Calculated properties

Q: What does r2SCAN give for a substitutional F impurity at the O site (F_O) (site 5 of 5) in H2CuSeO5 [No. 2] (substitution level 1/20)?
A: The net spin magnetic moment per cell is 3 μ_B and the largest single-site spin moment (m_max) is 0.737 μ_B.

Q: What does PBEsol give for Ta4GaTe2Se2S4 [Imm2]?
A: The aggregate shear-wave velocity VS is 2.066 km/s and the θD^el is 243.9 K.

Task: estimate the r²SCAN+D3(BJ)-ATM result for the (100) facet of ScCuB [No. 63] (film thickness 3.4 Å).
Answer: E_vac − EF 3.5 eV

Q: What does r2SCAN give for the (101) surface of W2Co [I4/mcm] (9.2 Å film)?
A: The average distance from each atom to its closest neighbor is 2.449 Å, the slab thickness between the outermost nuclei is 7.668 Å and the minimum nearest-neighbour distance is 2.349 Å.

Task: estimate the PBEsol result for the (010) surface of Hf2Ni2GaBi [I-42d] (8.5 Å film).
Answer: E_vac − EF 4.0 eV

Q: What does r2SCAN give for a substitutional Hf impurity at the Ti site (Hf_Ti) (site 6 of 6) in Ti2CN [No. 156] (substitution level 1/24)?
A: The density of states within about 0.4 eV of the Fermi energy is 0.304 states/eV per atom.

Task: estimate the r2SCAN result for Mo substituting for Ti in TiRu2NiAl2 [P4mm] (1 in 4).
Answer: unit cell dimension a 3.037 Å, unit-cell edge length c 8.680 Å, average bond length at the dopant site (14 nearest neighbors) 2.756 Å and volume change per atom 0.371 %

Q: What does r2SCAN give for the (110) facet of TiPt [No. 123] (film thickness 17.7 Å)?
A: The density of states within about 0.2 eV of the Fermi energy is 1.132 states/eV per atom.

Task: estimate the PBEsol result for Rh3CuNi4 [No. 65].
Answer: density of states within about 0.4 eV of the Fermi energy 1.628 states/eV per atom, spin polarization near the Fermi level -6.68 %, largest single-site spin moment (m_max) 0.262 μ_B and mixing enthalpy with respect to Cmmm Rh3Ni5 and Cmmm Rh3Cu5 -6.329 meV per atom

Q: What does HSE06 give for Zn2GaPN4 [No. 31]?
A: The calculated band gap is 3.6 eV.

Q: What does r²SCAN+rVV10 give for a neutral Co vacancy defect (Vac_Co) (14-fold site) in TiIr2Co3Al2 [No. 115] (32-atom simulation cell, with respect to the elemental phases) (remark: doubtful: it includes the strain energy of another functional's geometry)?
A: The formation enthalpy is 1.1 eV.

Task: estimate the r2SCAN result for the (010) facet of CaMn2Bi2 [No. 11] (film thickness 4.0 Å) (remark: not the ground state; doubtful: it includes the strain energy of another functional's geometry).
Answer: surface energy γ 0.6 J/m2

Q: What does LDA give for NaMg7C12 [No. 12] (two dopants in close proximity) (remark: doubtful: it includes the strain energy of another functional's geometry)?
A: The pair association energy (negative favors association) is 0.104 eV.

Task: estimate the PBEsol result for a neutral yttrium-on-manganese antisite in yttrium manganese aluminum sulfide YMnAlS$_{4}$ [No. 74] (calculated in a cell of 28 atoms) (remark: not the ground state).
Answer: density of states within about 0.4 eV of the Fermi energy 0.129 states/eV per atom, spin polarization near the Fermi level -38.59 %, net spin magnetic moment per cell 14.18 μ_B and largest single-site spin moment (m_max) 4.228 μ_B

Task: estimate the PBEsol result for a neutral C vacancy defect (Vac_C) (site 3 of 4) in Hf6NbC7 [No. 166] (42 atoms/cell).
Answer: density of states within about 0.4 eV of the Fermi energy 0.206 states/eV per atom

Q: What does HSE06 give for a substitutional P impurity at the As site (P_As) (site 1 of 2) in K2Mo3As3 [No. 187] (substitution level 1/12) (remark: doubtful: it includes the strain energy of another functional's geometry)?
A: The energy of substitution is -0.1 eV.